First-principles data

1. amorphous Al2Zr2O7 on GaN: dielectric-dependent PBE0 (remark: a learned potential made the glass) computed Eg of the dielectric 6.333 eV